Simulation summary

| compound | space group | theory | remark | density of states within about 0.2 eV of the Fermi level [states/eV per atom] |
|---|---|---|---|---|
| C5HfMoSi3 | P3m1, trigonal | hybrid DFT (HSE06) | doubtful: the average over energy may be far from the value at the Fermi level itself, and can even change the other way | 0.166 |